Calculated properties

According to DD-PBE0 on HSE06 geometries, a vacancy–Be defect pair (V(Ga)–Be(Ga)) in wurtzite GaN (P6_3mc) (charge -1, spin 3/2, about C1 symmetry, nucleus: Ga with 4 N at 1.93 to 1.96 Å, 4.75 Å from the atom with the most spin) has an e²qQ/h for ⁶⁹Ga of 11.4 MHz and a Voronoi spin population of the atom of -0.004 electrons.
According to HSE06, substitutional Ti on the Ga site in beta-Ga2O3 (C2/m) (charge 0, spin 1/2, on the Ga site with 6 O at a mean 2.00 Å, about Cs symmetry, nucleus: Ga with 4 O at 1.83 to 1.86 Å, 3.45 Å from the atom with the most spin, mean of 2 alike) has an e²qQ/h for ⁶⁹Ga of 14.7 MHz, an asymmetry parameter η of 0.84 and a Voronoi spin population of the atom of 0.001 electrons.